Relaxed structures from a DFT study of Mn on B's site at the B core of the 30° Shockley partial in BP (F-43m)

They can include metastable forms and reference structures, such as a clean host or a free molecule. Learned potentials proposed many of the starting structures, and made any amorphous part.

The defect in the perfect supercell (B287MnP288, charge -2), relaxed in r2SCAN:
576
Lattice="16.6672 -15.714 0 16.6672 15.714 0 0 0 12.8304" pbc="T T T"
B 16.663 -15.712 0
P 16.665 -13.748 0
B 18.516 -13.095 0.001
P 12.963 -11.129 0.001
P 18.518 -11.13 0.001
B 14.815 -10.474 0
B 20.369 -10.477 0.001
P 9.259 -8.51 0
P 14.816 -8.51 0
P 20.371 -8.511 0.002
B 11.111 -7.855 0
B 16.667 -7.856 0
B 22.22 -7.86 0
P 11.111 -5.891 0
P 16.67 -5.893 0
P 22.234 -5.891 0.001
B 7.406 -5.236 0
B 12.963 -5.237 0
B 18.522 -5.239 0
P 7.406 -3.272 0
P 12.964 -3.274 0
P 18.524 -3.274 0
P 24.093 -3.269 -0.001
B 3.7 -2.619 0
B 9.259 -2.618 0
B 14.817 -2.62 0
B 20.376 -2.62 -0.001
P 3.7 -0.656 0
P 9.259 -0.654 0
P 14.817 -0.657 0
P 20.375 -0.655 0
P 25.923 -0.649 0.007
B 5.552 -0.001 0.001
B 11.112 0.001 0
B 16.669 -0.001 0
B 22.226 0.001 -0.001
B 27.777 0.005 -0.001
P 5.553 1.962 0
P 11.111 1.966 0
P 16.668 1.964 0
P 22.224 1.965 0
P 27.778 1.965 0.001
B 7.405 2.617 0.002
B 12.966 2.616 0.001
B 18.52 2.619 0
B 24.075 2.624 0
B 29.629 2.623 0
P 7.406 4.58 -0.001
P 12.963 4.579 0.002
P 18.519 4.584 0
P 24.074 4.586 0
B 9.26 5.237 -0.001
B 14.815 5.239 -0.001
B 20.371 5.24 0
B 25.926 5.241 0
P 9.239 7.198 0.035
P 14.818 7.205 0.002
P 20.37 7.204 0
B 16.669 7.857 0.003
B 22.222 7.859 0
P 11.135 9.777 0.041
P 16.663 9.822 0
P 22.221 9.823 0
B 18.515 10.476 0.001
P 18.514 12.44 0
B 14.805 13.098 0
B 11.162 7.833 0.086
B 15.739 -13.094 1.604
P 15.74 -11.13 1.604
P 21.298 -11.129 1.604
B 12.037 -10.473 1.604
B 17.591 -10.476 1.605
P 12.037 -8.51 1.604
P 17.592 -8.511 1.605
P 23.146 -8.508 1.607
B 8.333 -7.855 1.604
B 13.889 -7.856 1.604
B 19.442 -7.857 1.605
B 24.994 -7.844 1.615
P 8.333 -5.891 1.604
P 13.89 -5.892 1.604
P 19.447 -5.892 1.605
P 25.004 -5.884 1.599
B 10.185 -5.237 1.604
B 15.742 -5.239 1.603
B 21.297 -5.241 1.602
B 26.852 -5.234 1.593
P 4.627 -3.273 1.604
P 10.185 -3.273 1.604
P 15.744 -3.275 1.604
P 21.304 -3.274 1.603
P 26.845 -3.269 1.59
B 6.479 -2.619 1.604
B 12.038 -2.619 1.604
B 17.596 -2.62 1.604
B 23.155 -2.615 1.599
B 28.7 -2.622 1.599
P 0.922 -0.655 1.604
P 6.48 -0.655 1.604
P 12.038 -0.655 1.604
P 17.596 -0.656 1.604
P 23.153 -0.651 1.605
P 28.701 -0.657 1.601
B 2.775 0 1.604
B 8.332 -0.001 1.605
B 13.892 -0.003 1.604
B 19.448 0 1.603
B 25.001 0.017 1.605
B 30.553 0 1.603
P 2.776 1.964 1.604
P 8.333 1.962 1.605
P 13.891 1.96 1.605
P 19.447 1.964 1.604
P 24.998 1.973 1.609
P 30.554 1.964 1.604
B 4.628 2.619 1.604
B 10.185 2.616 1.606
B 15.743 2.618 1.604
B 21.298 2.621 1.604
B 26.852 2.623 1.604
P 10.187 4.58 1.605
P 15.74 4.583 1.603
P 21.297 4.585 1.604
P 26.852 4.586 1.605
B 6.482 5.24 1.604
B 12.047 5.211 1.619
B 17.593 5.238 1.604
B 23.149 5.242 1.604
P 12.047 7.163 1.621
P 17.594 7.203 1.605
P 23.148 7.205 1.604
B 13.891 7.853 1.607
B 19.446 7.858 1.605
P 13.883 9.822 1.596
P 19.443 9.822 1.604
B 15.738 10.473 1.607
B 21.295 10.477 1.604
P 15.735 12.44 1.602
B 17.588 13.094 1.604
P 16.665 -13.75 3.208
B 18.517 -13.095 3.208
P 12.962 -11.13 3.208
P 18.518 -11.13 3.208
B 14.813 -10.475 3.208
B 20.37 -10.475 3.208
P 9.259 -8.509 3.208
P 14.814 -8.511 3.208
P 20.369 -8.51 3.209
B 11.111 -7.855 3.208
B 16.665 -7.857 3.208
B 22.219 -7.857 3.209
P 11.111 -5.892 3.208
P 16.667 -5.893 3.208
P 22.225 -5.891 3.207
B 7.407 -5.237 3.208
B 12.963 -5.238 3.208
B 18.518 -5.239 3.208
B 24.079 -5.237 3.205
P 7.407 -3.273 3.208
P 12.964 -3.274 3.208
P 18.522 -3.274 3.208
P 24.078 -3.271 3.206
P 29.624 -3.275 3.204
B 3.701 -2.619 3.208
B 9.259 -2.619 3.208
B 14.817 -2.622 3.207
B 20.374 -2.62 3.207
B 25.931 -2.616 3.203
P 3.702 -0.654 3.208
P 9.259 -0.656 3.208
P 14.818 -0.659 3.207
P 20.374 -0.655 3.208
P 25.924 -0.651 3.207
P 31.479 -0.656 3.207
B 5.554 0 3.208
B 11.112 -0.002 3.209
B 16.669 -0.002 3.208
B 22.225 0.003 3.208
B 27.778 0.001 3.207
P 5.555 1.965 3.208
P 11.113 1.961 3.209
P 16.669 1.963 3.207
P 22.224 1.967 3.209
P 27.777 1.964 3.208
B 7.407 2.619 3.208
B 12.969 2.607 3.214
B 18.521 2.619 3.208
B 24.074 2.629 3.21
B 29.629 2.62 3.208
P 7.408 4.584 3.208
P 12.968 4.566 3.215
P 18.52 4.583 3.207
P 24.073 4.589 3.21
B 9.259 5.239 3.207
B 14.817 5.235 3.209
B 20.372 5.24 3.208
B 25.926 5.242 3.208
P 9.259 7.206 3.21
P 14.816 7.202 3.208
P 20.372 7.204 3.208
B 11.114 7.852 3.209
B 16.669 7.856 3.21
B 22.223 7.86 3.208
P 11.105 9.822 3.2
P 16.665 9.821 3.208
P 22.222 9.823 3.208
B 12.959 10.473 3.204
B 18.518 10.476 3.209
P 18.515 12.44 3.208
B 14.81 13.093 3.207
B 16.664 15.713 3.208
B 15.739 -13.095 4.812
P 15.74 -11.131 4.812
P 21.297 -11.13 4.812
B 12.036 -10.474 4.812
B 17.591 -10.476 4.812
P 12.036 -8.511 4.812
P 17.591 -8.511 4.812
P 23.149 -8.51 4.812
B 8.333 -7.854 4.812
B 13.888 -7.856 4.812
B 19.441 -7.857 4.812
P 8.333 -5.891 4.812
P 13.889 -5.892 4.812
P 19.446 -5.892 4.812
P 25.003 -5.891 4.812
B 10.185 -5.237 4.812
B 15.741 -5.239 4.812
B 21.298 -5.238 4.812
B 26.859 -5.243 4.812
P 4.628 -3.273 4.812
P 10.186 -3.274 4.812
P 15.743 -3.275 4.812
P 21.301 -3.273 4.812
P 26.85 -3.274 4.812
B 6.48 -2.618 4.812
B 12.038 -2.621 4.812
B 17.595 -2.62 4.812
B 23.153 -2.618 4.812
B 28.703 -2.621 4.812
P 0.923 -0.655 4.812
P 6.481 -0.654 4.812
P 12.039 -0.658 4.812
P 17.596 -0.656 4.812
P 23.151 -0.653 4.812
P 28.701 -0.656 4.812
B 2.775 0 4.812
B 8.333 0 4.812
B 13.894 -0.009 4.812
B 19.447 0 4.812
B 25.002 0.005 4.812
B 30.554 -0.001 4.812
P 2.776 1.964 4.812
P 8.334 1.964 4.812
P 13.894 1.951 4.812
P 19.446 1.964 4.812
P 24.999 1.969 4.812
P 30.554 1.964 4.812
B 4.628 2.619 4.812
B 10.186 2.618 4.812
B 15.744 2.616 4.812
B 21.297 2.622 4.812
B 26.852 2.622 4.812
P 10.185 4.584 4.812
P 15.744 4.581 4.812
P 21.297 4.586 4.812
P 26.852 4.585 4.812
B 6.481 5.239 4.812
B 12.04 5.233 4.812
B 17.595 5.237 4.812
B 23.147 5.245 4.812
P 12.036 7.202 4.812
P 17.595 7.202 4.812
P 23.148 7.207 4.812
B 8.335 7.857 4.812
B 13.889 7.856 4.812
B 19.447 7.858 4.812
P 13.882 9.821 4.812
P 19.445 9.822 4.812
B 15.738 10.474 4.812
B 21.296 10.477 4.812
P 15.736 12.439 4.812
B 17.589 13.094 4.812
P 16.665 -13.75 6.416
B 18.517 -13.095 6.415
P 12.962 -11.13 6.415
P 18.518 -11.13 6.415
B 14.813 -10.475 6.415
B 20.37 -10.475 6.415
P 9.259 -8.509 6.415
P 14.814 -8.511 6.415
P 20.369 -8.51 6.414
B 11.111 -7.855 6.416
B 16.665 -7.857 6.415
B 22.219 -7.857 6.414
P 11.111 -5.892 6.416
P 16.667 -5.893 6.415
P 22.225 -5.891 6.416
B 7.407 -5.237 6.416
B 12.963 -5.238 6.416
B 18.518 -5.239 6.415
B 24.079 -5.237 6.419
P 7.406 -3.273 6.415
P 12.964 -3.274 6.416
P 18.522 -3.274 6.415
P 24.078 -3.271 6.418
P 29.624 -3.275 6.419
B 3.701 -2.619 6.415
B 9.259 -2.619 6.415
B 14.817 -2.622 6.416
B 20.374 -2.62 6.417
B 25.931 -2.616 6.42
P 3.702 -0.654 6.415
P 9.259 -0.656 6.415
P 14.818 -0.659 6.416
P 20.374 -0.655 6.415
P 25.924 -0.651 6.417
P 31.478 -0.656 6.416
B 5.554 0 6.415
B 11.112 -0.002 6.415
B 16.669 -0.002 6.416
B 22.225 0.003 6.416
B 27.778 0.001 6.416
P 5.555 1.965 6.415
P 11.113 1.961 6.414
P 16.669 1.963 6.416
P 22.224 1.967 6.415
P 27.777 1.964 6.416
B 7.407 2.619 6.415
B 12.969 2.607 6.41
B 18.521 2.619 6.416
B 24.074 2.629 6.413
B 29.629 2.62 6.415
P 7.408 4.584 6.416
P 12.968 4.566 6.408
P 18.52 4.583 6.416
P 24.073 4.589 6.414
B 9.259 5.239 6.416
B 14.817 5.235 6.414
B 20.371 5.24 6.416
B 25.926 5.242 6.415
P 9.259 7.206 6.414
P 14.816 7.202 6.415
P 20.372 7.204 6.415
B 11.114 7.852 6.415
B 16.669 7.856 6.414
B 22.223 7.86 6.415
P 11.105 9.822 6.424
P 16.665 9.821 6.415
P 22.222 9.823 6.416
B 12.959 10.473 6.42
B 18.518 10.476 6.414
P 18.515 12.44 6.416
B 14.81 13.093 6.416
B 16.664 15.713 6.415
B 15.739 -13.094 8.019
P 15.74 -11.13 8.019
P 21.298 -11.129 8.02
B 12.037 -10.473 8.019
B 17.591 -10.476 8.019
P 12.037 -8.51 8.019
P 17.592 -8.511 8.019
P 23.146 -8.508 8.017
B 8.333 -7.855 8.02
B 13.889 -7.856 8.02
B 19.442 -7.857 8.019
B 24.994 -7.844 8.008
P 8.333 -5.891 8.02
P 13.89 -5.892 8.02
P 19.447 -5.892 8.018
P 25.004 -5.884 8.024
B 10.185 -5.237 8.02
B 15.742 -5.239 8.02
B 21.297 -5.241 8.021
B 26.852 -5.234 8.03
P 4.627 -3.273 8.019
P 10.185 -3.273 8.02
P 15.744 -3.275 8.02
P 21.304 -3.274 8.02
P 26.845 -3.269 8.034
B 6.479 -2.619 8.019
B 12.038 -2.619 8.02
B 17.596 -2.62 8.02
B 23.155 -2.615 8.024
B 28.7 -2.622 8.025
P 0.923 -0.655 8.02
P 6.48 -0.655 8.019
P 12.038 -0.655 8.02
P 17.596 -0.656 8.02
P 23.153 -0.651 8.018
P 28.701 -0.657 8.022
B 2.775 0 8.019
B 8.332 -0.001 8.019
B 13.892 -0.003 8.019
B 19.448 0 8.02
B 25.001 0.017 8.018
B 30.553 0 8.02
P 2.776 1.964 8.019
P 8.333 1.962 8.019
P 13.891 1.96 8.019
P 19.447 1.964 8.02
P 24.998 1.973 8.015
P 30.554 1.964 8.02
B 4.628 2.619 8.019
B 10.185 2.616 8.017
B 15.743 2.618 8.019
B 21.298 2.621 8.02
B 26.852 2.623 8.019
P 10.187 4.58 8.019
P 15.74 4.583 8.02
P 21.297 4.585 8.02
P 26.852 4.585 8.019
B 6.482 5.24 8.019
B 12.047 5.211 8.004
B 17.593 5.238 8.019
B 23.148 5.242 8.019
P 12.048 7.163 8.002
P 17.594 7.203 8.018
P 23.148 7.205 8.019
B 13.892 7.853 8.016
B 19.446 7.858 8.018
P 13.883 9.822 8.027
P 19.443 9.822 8.019
B 15.738 10.473 8.017
B 21.295 10.477 8.019
P 15.735 12.44 8.022
B 17.588 13.094 8.019
B 11.162 7.833 9.537
B 16.663 -15.712 9.623
P 16.665 -13.748 9.623
B 18.516 -13.095 9.623
P 12.963 -11.129 9.623
P 18.518 -11.13 9.622
B 14.815 -10.474 9.623
B 20.369 -10.477 9.623
P 9.259 -8.51 9.623
P 14.816 -8.51 9.623
P 20.371 -8.511 9.622
B 11.111 -7.855 9.623
B 16.667 -7.856 9.623
B 22.22 -7.86 9.623
P 11.111 -5.891 9.623
P 16.67 -5.893 9.623
P 22.234 -5.891 9.622
B 7.406 -5.236 9.623
B 12.963 -5.237 9.623
B 18.522 -5.239 9.624
B 24.086 -5.234 9.627
P 7.406 -3.272 9.623
P 12.964 -3.274 9.623
P 18.524 -3.274 9.623
P 24.093 -3.269 9.624
P 29.619 -3.27 9.636
B 3.7 -2.619 9.623
B 9.259 -2.618 9.623
B 14.817 -2.62 9.623
B 20.376 -2.62 9.624
B 25.938 -2.595 9.641
P 3.7 -0.656 9.623
P 9.259 -0.654 9.623
P 14.817 -0.657 9.623
P 20.375 -0.655 9.623
P 31.479 -0.652 9.625
P 25.923 -0.648 9.616
B 5.552 -0.001 9.623
B 11.112 0.001 9.623
B 16.669 -0.001 9.623
B 22.226 0.001 9.624
B 27.777 0.005 9.625
P 5.553 1.962 9.623
P 11.111 1.966 9.623
P 16.668 1.964 9.623
P 22.224 1.965 9.623
P 27.778 1.965 9.623
B 7.405 2.617 9.621
B 12.966 2.616 9.623
B 18.52 2.619 9.623
B 24.075 2.624 9.623
B 29.629 2.623 9.623
P 7.406 4.58 9.624
P 12.963 4.579 9.622
P 18.519 4.584 9.623
P 24.074 4.586 9.623
B 9.261 5.237 9.625
B 14.815 5.239 9.624
B 20.371 5.24 9.623
B 25.926 5.241 9.623
P 9.239 7.199 9.588
P 14.818 7.205 9.622
P 20.37 7.204 9.623
B 16.669 7.857 9.62
B 22.222 7.859 9.623
P 11.135 9.777 9.582
P 16.663 9.822 9.623
P 22.221 9.823 9.623
B 12.954 10.479 9.629
B 18.515 10.476 9.623
P 18.514 12.44 9.623
B 14.805 13.098 9.624
B 15.742 -13.088 11.227
P 15.743 -11.127 11.227
P 21.287 -11.145 11.227
B 12.037 -10.474 11.227
B 17.594 -10.473 11.227
P 12.037 -8.51 11.227
P 17.595 -8.51 11.227
P 23.129 -8.55 11.227
B 8.333 -7.855 11.227
B 13.889 -7.856 11.227
B 19.446 -7.856 11.227
B 24.902 -7.881 11.227
P 8.333 -5.891 11.227
P 13.89 -5.892 11.227
P 19.453 -5.892 11.227
P 24.954 -5.936 11.227
B 10.185 -5.237 11.227
B 15.742 -5.238 11.227
B 21.305 -5.239 11.227
P 4.627 -3.273 11.227
P 10.185 -3.273 11.227
P 15.744 -3.274 11.227
P 21.306 -3.274 11.227
P 26.852 -3.295 11.226
B 6.479 -2.618 11.227
B 12.038 -2.618 11.227
B 17.596 -2.62 11.227
B 23.158 -2.621 11.227
B 28.683 -2.596 11.227
P 0.921 -0.656 11.227
P 6.48 -0.654 11.227
P 12.038 -0.654 11.227
P 17.596 -0.655 11.227
P 23.154 -0.656 11.227
P 28.71 -0.649 11.227
B 2.771 -0.003 11.227
B 8.333 0.002 11.227
B 13.891 -0.002 11.227
B 19.448 0 11.227
B 25.003 0.005 11.227
B 30.556 0.016 11.227
P 2.772 1.959 11.227
P 8.333 1.967 11.227
P 13.89 1.961 11.227
P 19.447 1.964 11.227
P 25 1.965 11.227
P 30.56 1.972 11.227
B 4.62 2.61 11.227
B 10.185 2.626 11.227
B 15.742 2.618 11.227
B 21.298 2.621 11.227
B 26.852 2.622 11.227
P 10.185 4.594 11.227
P 15.741 4.583 11.227
P 21.297 4.585 11.227
P 26.852 4.585 11.227
B 6.463 5.213 11.227
B 12.036 5.237 11.227
B 17.593 5.239 11.227
B 23.148 5.242 11.227
P 12.078 7.198 11.227
P 17.592 7.203 11.227
P 23.148 7.205 11.227
B 13.904 7.869 11.227
B 19.444 7.858 11.227
Mn 10.186 8.629 11.227
P 13.882 9.829 11.227
P 19.442 9.822 11.227
B 15.734 10.476 11.227
B 21.294 10.477 11.227
P 15.733 12.441 11.227
B 17.586 13.094 11.227
B 24.086 -5.234 12.827
P 29.619 -3.27 12.817
B 25.938 -2.595 12.813
P 31.479 -0.652 12.828
B 12.955 10.479 12.825
